Simulation summary

InGaZnO4 (amorphous, quench rate = 270 K/ps), O atom (bonded to 2 In and 2 Ga; 3.30 Å from the defect) at an O vacancy (charge +2; the missing O was bonded to 2 In and 1 Zn; nearest metals Zn at 2.0 Å, In at 2.0 Å, In at 2.6 Å, Ga at 3.1 Å and Ga at 3.2 Å) | r²SCAN (remark: not checked against measurements; a learned potential made the glass; without the cell's charged background, about 0.2 eV higher per unit of positive charge; with the core hole its sign may differ) | initial-state ΔBE(O 1s) vs. the O mean in the defect-free film 0.40 eV | defect-induced initial-state shift in the O 1s binding energy of the same atom -0.05 eV
a-InGaZnO (In:Ga:Zn = 3:1:1), O atom (bonded to 3 In and 1 Zn; 3.42 Å from the defect) at interstitial H (charge +1; as a hydroxyl; nearest metals In at 2.5 Å, Zn at 2.6 Å, In at 2.8 Å, In at 2.8 Å and Zn at 2.8 Å) | r²SCAN (remark: not checked against measurements; a learned potential made the glass; includes a lasting rearrangement of the glass; without the cell's charged background, about 0.2 eV higher per unit of positive charge; with the core hole its sign may differ) | initial-state ΔBE(O 1s) vs. the O mean in the defect-free film -0.37 eV | defect-induced initial-state shift in the O 1s binding energy of the same atom -0.05 eV
a-InGaZnO (In:Ga:Zn = 1:3:2), O atom (bonded to 2 Ga and 1 Zn; to 3 Ga and 1 Zn without the defect; 3.34 Å from the defect) at interstitial H (charge -1; as a hydroxyl; nearest metals Ga at 2.3 Å, Zn at 2.6 Å, Ga at 2.7 Å, Zn at 2.9 Å and Zn at 3.3 Å) | r²SCAN (remark: not checked against measurements; a learned potential made the glass; metals trap two of the electrons, and in HSE06 such forms are almost never as stable as charge +1; without the cell's charged background, about 0.2 eV higher per unit of positive charge; with the core hole its sign may differ) | initial-state ΔBE(O 1s) vs. the O mean in the defect-free film 0.45 eV | defect-induced initial-state shift in the O 1s binding energy of the same atom -0.33 eV